Calculated properties

According to HSE06 ΔSCF on r²SCAN+rVV10 geometries, an O atom (in C4H13N2OZr; bonded to H and Zr; accepting an H bond from O) of the adsorbed product of the step O-Zr(NMe2)3* + H2O → O-Zr(NMe2)2(OH)* + HNMe2 (earlier: Zr(NMe2)4 binds at O-H and loses NMe2 as HNMe2) on amorphous InGaZnO4 bearing 6.9 OH groups per square nanometer (adsorbate coverage of 0.86 per nm²) (remark: not checked against measurements; one small patch, and a learned potential made the glass; the surface is metastable, as it has a lower form; the product may have lower forms) has an O 1s binding energy shift relative to O bonded to 2 H in gas-phase H2O of -3.87 eV.
At the optB88-vdW//rev-vdW-DF2 level, Ni(CH2CHCH2)2 on Ni-terminated delta-Ni2Si(100) (axes b < a < c) (remark: the same calculation in rev-vdW-DF2 missed its lab check on binding energies) shows a Gibbs adsorption energy within the harmonic approximation at 200 °C and 10 Pa of -1.56 eV, a Gibbs adsorption energy within the harmonic approximation at 300 °C and 10 Pa of -1.28 eV and a Gibbs adsorption energy within the harmonic approximation at 400 °C and 10 Pa of -0.99 eV.
At the GGA-PBEsol level, the band of the Si-O stretch of O bonded to Ru and Si (mixed with the Si-O stretch of OH bonded to Si; one mode per cell) at the reacting site before the step O-H* + O-Ru(EtCp)* → (O)2Ru* + EtCpH (earlier: Ru(EtCp)(dmpd) binds at O-H and loses dmpd as Hdmpd; dmpd = 2,4-dimethylpentadienyl) on amorphous SiO2 slab bearing 4.1 OH per square nanometer of surface (cell area 1.5 nm²) (remark: such values missed their lab check in r2SCAN+rVV10; one small patch, and a learned potential made the glass) shows a harmonic vibrational frequency of 975 cm^-1.
At the GGA-PBEsol level, vacancies created by randomly removing Al atoms in Al3Ni5 (space group Cmmm) (17% of Al sites or 6.2 defects per 100 total sites, initial magnetic moments parallel) shows an estimated relative weight of Al states in the Fermi-level PDOS of 3 % and an estimated relative weight of Ni states in the Fermi-level PDOS of 97 %.
According to r²SCAN+rVV10 on rev-vdW-DF2 geometries, an ordered monolayer of the carboxylic acid C13H26O2 (R-COOH → RCOO* + ½ H2, R = dodecyl) on pristine Al(111) (surface density 4.15 molecules per nm², 2 in each cell) (remark: not checked against measurements) has a φ (uncoated substrate) of 4.15 eV.
At the GGA-PBEsol level, monolayer SnGeTe2 in the SnS structure, Ge and Te on top, Sn and Te at the bottom (PE phase, fully optimized cell) (remark: not checked against measurements) shows an energy measured from that of the polar phase of 18.63 meV per 4-atom cell.
According to HSE06 hybrid DFT, the Mn-H pair (Mn_Ga–H_i) in alpha-gallium(III) nitride (charge 0, spin 5/2, about C3v symmetry, nucleus: Ga with 4 N at 1.93 to 1.95 Å, 3.85 Å from the atom with the most spin, mean of 3 alike) (remark: the isotropic part lacks core polarization) has a ⁶⁹Ga isotropic hyperfine coupling of -0.85 MHz and a dipolar hyperfine coupling T(⁶⁹Ga) (A∥ = A_iso + 2T) of 0.28 MHz.
According to r²SCAN on r²SCAN+rVV10 geometries, a surface Si atom (bonded to 3 Si, and to I of the adsorbate; 0.4 Å below the adsorbate-free surface's top heavy atom; one of 3 alike) beside intact adsorbed TiI4 on pristine p(2×2)-reconstructed Si(100) with buckled dimers (adsorbate coverage of 0.85 per nm²) (remark: at best metastable, as a reacted form is lower; less sure, as electrons probably drifted into a level that the hole pulls down) has a Bader charge of Si with the core hole (hole charge included) of -0.97 e.
According to HSE06 on r²SCAN geometries, a recoiling B atom in BN (space group F-43m) (bonded to 4 N, 184-atom cell at 0 K, kicked about 3° off [110], 38° from pointing at a bonded neighbour, on a line that passes 0.1 Å from the B atom 2.5 Å ahead, one trajectory after a recoil of 27.1 eV) (remark: not checked against measurements) has a highest potential energy of any trajectory frame, referenced to the ideal crystal of 22.63 eV.
At the PBEsol ΔSCF on r²SCAN+rVV10 geometries level, a C atom (in a molecule with no bond to the surface; bonded to 3 H and C; one of 4 alike) of intact adsorbed Si(OEt)4 on β-Si3N4(0001) with 6.0 NH2 and 6.0 NH per nm² (coverage 0.67 per nm²) (remark: its lab check passed, but had no case like this) shows a C 1s binding energy (referenced to the vacuum level of the adsorbate-free surface, calibrated to one measured line) of 289.73 eV.
According to rev-vdW-DF2, the reaction Ir(CH2CHCHCH2)(Cp)* + O* → Ir(cyclo[CCHCHCHCH])(CH2CHCHCH2)* + OH* on Ir(211) precovered with 7.7 O per nm² (surface cell area 1.82 nm²) (remark: this method missed its lab check on clean surfaces' barriers; the clean surface's cell may differ in width) has a ΔΔE_TS (covered − clean, each vs. gas phase) of 2.93 eV.
At the ωB97M-V/SMD//B3LYP-D4 level, the first transition state in the aqueous cleavage of the Si-O bond of Si(CF3)(OH)2-OSiH3 (a cluster model of a low-k film or a silane's monolayer) by H3PO4 (3 further explicit waters, etchant at 1 mol/L, associative path; at this point: Si-O forms) shows a Si–O(leaving group) Wiberg bond index of 0.71, an IAO atomic charge at the Si centre of 1.75 e, a leaving-oxygen IAO charge of -1.01 e and a bond order (Wiberg) of the nascent Si–O bond of 0.20.
At the r²SCAN with a full core hole level, an O atom (neighbours Zn at 1.96 Å (which has 4 O), Zn at 1.97 Å (3 O), Zn at 2.05 Å (4 O), Zn at 2.09 Å (4 O); 2.95 Å from the defect) at an O vacancy (charge 0; the missing O was bonded to 2 Ga and 1 Zn; nearest metals Ga at 1.6 Å, Ga at 1.8 Å, Zn at 2.5 Å, Zn at 3.0 Å and Zn at 3.4 Å) in amorphous Ga-Zn oxide (Ga:Zn = 1:5) (1 eV broadening, energy scale calibrated to ZnO's measured peak) (remark: not checked against measurements; a learned potential made the glass) shows a maximum cross-section σ_max of the 1st of 3 O K-edge absorption peaks of 1.16 Mb, an oxygen K-edge photoabsorption cross section at peak 2 of 3 of 0.52 Mb and an O K-edge XANES peak cross-section (peak 3 of 3) of 0.55 Mb.
According to r²SCAN-D4//ωB97X-D3(BJ), the gas-phase dissociation Fe(C6H6)(C4H6) → Fe(C4H6) + C6H6 (ligand: butadiene) (remark: not checked against measurements; the double hybrid and the other functionals disagree) has a bond cleavage energy at 0 K of 2.35 eV.
At the HISS + one-dimensional multiphonon theory with HSE06 coupling level, F on S's site in 2H-MoS2 (space group P63/mmc) (net spin 0 μB at charge +1 and 1 μB at charge 0) (remark: the carrier changes its orbital on the way; from an extrapolated curve; other routes probably dominate; such values missed their lab check badly, and real capture can be far faster) shows an electron trapping cross-section at 300 K, direct multiphonon mechanism, trap charge +1 before capture of 1.9e-17 cm².
According to r²SCAN+rVV10 on rescaled rev-vdW-DF2 geometries, the surface-bound B atom on a slab of TiSi(210) with Si and Ti in the top layer (axes b < c < a, 1.0 B atoms/nm², most stable site) (remark: the same calculation in rev-vdW-DF2 missed its lab check on pure metals) has an adsorption energy for BH3(g) + * → B* + 3/2 H2(g) (negative if exothermic) of 0.61 eV.
According to rev-vdW-DF2, an ordered monolayer of the phosphonic acid C11H25O3P (R-PO(OH)2 → RPO3H* + ½ H2, R = undecyl) on clean RuAl(110) surface (remark: not checked against measurements; r2SCAN+rVV10's magnetism here may be an artefact; a small difference, which magnifies errors) has a differential reaction energy per molecule from 3.19 to 3.99 molecules/nm² (negative = favorable) of -2.5 eV.
According to r²SCAN+rVV10 on r²SCAN geometries, interstitial La in amorphous Al3O3N (total charge +1, EF halfway between the band edges, sample mean over cells with the metal at each cell's lowest-energy site) (remark: not checked against measurements; a learned potential made the glass) has a dissolution energy relative to bulk La of -0.97 eV and a solution energy relative to a free La atom of -5.18 eV.
According to r²SCAN-D4//ωB97X-D3(BJ), the reaction of SiH2I2 with SiH2Cl2 to form SiH2ISiHCl2 and HI in the gas phase (remark: not checked against measurements) has a H(products) − H(reactants) at 298 K of 73.3 kJ mol⁻¹.
According to GGA-PBEsol, S diffusion along the Σ19 (331)[1-10] symmetric tilt grain boundary in fcc Cu (remark: the same calculation in r2SCAN missed its lab check) has a diffusion activation energy along [1-10], including any defect formation of 0.48 eV, a diffusion activation energy along [11-6], including any defect formation of 1.08 eV, a minimum activation energy over directions, referenced to bulk diffusion of -1.14 eV and an activation enthalpy of s·δ·Dgb relative to volume diffusion, lowest-energy direction of -1.77 eV.
According to r2SCAN meta-GGA, polar Pca2₁ Hf0.25Zr0.75O2 containing Mg on 3.12% of cation sites together with compensating O-site vacancies on 1.56% of O sites (zero pressure, single Zr24Hf7MgO63 SQS realization, uniform (no nucleation or domain walls) switching via Pbcm with through-plane O displacement past the cations) (remark: not checked against measurements) has a polarisation switching barrier of 143.5 meV per formula unit, an energy difference between the reversed and initial states at fixed dopant positions of 0.2 meV per formula unit and a spontaneous polarisation along c, taken as half the switched charge of 67.2 μC cm⁻².
According to LAK on r²SCAN geometries, an O atom (bonded to 2 Ga and 1 Zn; 3.96 Å from the defect) at an O vacancy with one H 2.5 Å away (charge +1; as H on metal; the missing O was bonded to 3 Ga; the metals nearest to the vacant site are Ga at 1.8 Å, Ga at 2.2 Å, Ga at 2.3 Å, Zn at 2.8 Å and Ga at 3.1 Å) in amorphous oxide with a metal composition of In:Ga:Zn = 1:4:1 (remark: such values missed their lab check; a learned potential made the glass) has a ¹⁷O quadrupolar coupling constant C_Q of -4.66 MHz.
According to r2SCAN meta-GGA, Pd at the Ti position (Pd_Ti) in antiferrodistortive STO (total magnetic moment 0 μB for q = 0 and 1 μB for q = -1) (remark: depends on the cell's size; may include a distortion of the host itself; such values missed their lab check) has a structural relaxation energy of the q = 0 state from the atomic positions of the q = -1 state of 1.03 eV, a mean number of phonons emitted (Huang–Rhys factor) on relaxing in charge state 0 from the charge -1 geometry of 20, an effective harmonic phonon energy of the q = 0 potential energy curve in the 0/-1 configuration coordinate diagram of 42 meV, an effective harmonic phonon energy of the q = -1 potential energy curve in the 0/-1 configuration coordinate diagram of 43 meV and a spectral width of the emission at T = 0 K (h⁺ capture, initial q = -1) of 0.55 eV.
According to DD-r²SCAN, Ni at the Zr position (Ni_Zr) in monoclinic zirconium dioxide (space group P2_1/c) (total magnetic moment 2 μB for q = -2 and 1 μB for q = -3) (remark: one vibration describes it poorly; from an extrapolated curve; such values missed their lab check) has a mean number of phonons emitted (Huang–Rhys factor) on relaxing in charge state -3 from the charge -2 geometry of 73.
According to a mean-field microkinetic model on optB88-vdW//rev-vdW-DF2 (worse than guessing on published processes), thermal ALD of Ti5Si3 on Si/Ti-terminated Ti5Si3(0001) from Ti(N(CH3)2)2Cl2, then SiH3N(CH3)2 (doses: 10 Pa for 2 s then 100 Pa for 10 s, with 5 s purges) (remark: this model missed its lab check; growth from the precursor alone may be false; the model has no sink for the precursor's carbon, so any that stays limits growth; no growth of Ti5Si3; that may be false, as this functional puts deposition too far uphill) has a net number of Si atoms deposited per unit area per cycle at 200 °C of 0.098 atoms/nm² and a net number of Ti atoms deposited per unit area per cycle at 200 °C of 0.035 atoms/nm².
According to r2SCAN meta-GGA, a hafnium–oxygen divacancy (V_Hf–V_O) in monoclinic hafnia (space group P2_1/c) (O sublattice position coordinated by 3 Hf atoms, mean separation 2.08 Å, total spin magnetization 2 μB (charge state +2), 1 μB (charge state +1)) (remark: one charge would lose its carrier to a band; such energies were too low in their lab check) has an Eem^vert (e⁻ capture, initial q = +2) of 3.40 eV.
According to PBEsol on HSE06 geometries, Au at the Ga position (Au_Ga) in β-gallium(III) oxide (space group C2/m) (charge +1, spin 1/2, on the Ga site with 6 O at a mean 2.00 Å, about C1 symmetry, nucleus: Au with 6 O at 1.99 to 2.25 Å, part of the defect and with the most spin) has a ∫(ρ↑ − ρ↓) dV over the atom's Voronoi cell of 0.371 electrons.
According to LC-ωPBE-D3(BJ)/SMD//B3LYP-D4, the aqueous cleavage of the Al-O bond of AlCl2(H2O)-OAl(OH)2(H2O) (a cluster model of Al2O3) by water (3 further explicit waters, in pure water, hydrolysis) (remark: this method missed its lab check; the metal has fewer neighbors than in many solids, so may react far more easily than its film; the metal may hold too few waters; ωB97M-V's barriers on metals are below measured ones; forms with a further bridge, which can be much lower, were left out) has a Gibbs free energy of activation ΔG‡ at 25 °C for the greatest climb from the reactants or any previously reached minimum of 50.1 kJ mol⁻¹ and a log10 of the pseudo-first-order Eyring rate constant per bond in s⁻¹ at 25 °C in pure water of 4.0.
According to r²SCAN on HSE06 geometries, a Zn interstitial (Zn_i) in alpha-germanium (at the measured lattice, charge +1, spin 1/2, about Td symmetry, nucleus: Zn with 10 Ge at 2.56 to 2.88 Å, part of the defect and with the most spin) (remark: probably depends on the cell's size) has a zinc-67 nuclear quadrupole coupling constant (NQCC) of 0.00 MHz and a ∫(ρ↑ − ρ↓) dV over the atom's Voronoi cell of 0.231 electrons.
At the r²SCAN+rVV10//rev-vdW-DF2 level, AlH2(CH2CHCH2)* → AlH(CH2CHCH2)* + H* on the Al-terminated NiAl(100) surface (remark: this method puts whole depositions too far uphill) shows a ΔEr (each adsorbed species calculated separately) of 0.04 eV.
According to HSE06 hybrid DFT, As on Al's site in Ga3AlP4 (space group P-43m) (an ordered alloy, with the pure elements as reservoirs) (remark: not checked against measurements) has a formation energy with the Fermi level at midgap of 3.31 eV, a preferred defect charge q with the electron chemical potential at mid-gap of 1 e, a formation energy E_f of the defect with charge +2 for a Fermi level at the top of the valence band of 1.23 eV, a formation energy E_f of the defect with charge +1 for a Fermi level at the top of the valence band of 2.17 eV, a formation energy E_f of the defect with charge 0 for a Fermi level at the top of the valence band of 3.53 eV and a formation energy E_f of the defect with charge -1 for a Fermi level at the top of the valence band of 5.79 eV.
According to LAK on r²SCAN geometries, an In atom (bonded to 6 O; 2.72 Å from the defect) at an O vacancy with one H 3.4 Å away (charge -1; as H on metal; the missing O was bonded to 1 In, 1 Ga and 2 Zn; the metals nearest to the vacant site are In at 1.4 Å, In at 2.1 Å, In at 2.1 Å, Zn at 3.0 Å and Ga at 3.4 Å) in amorphous oxide with a metal composition of In:Ga:Zn = 4:2:3 (remark: such values missed their lab check, which had only other elements; a learned potential made the glass; metals trap two of the electrons, and in HSE06 such forms are almost never as stable as charge +1; the sign means little, as η is near 1) has a C_Q(¹¹⁵In) of -139 MHz.